DFT results

Calculations on low quartz (SiO₂) (external pressure of 1.5 GPa) with PBEsol (remark: doubtful) yield a hole mass (harmonic mean over directions) of 3.135 m_e.
With PBEsol, we obtain for Bh-ordered PtCo (external pressure of 6 GPa) a change in volume of -2.210 %.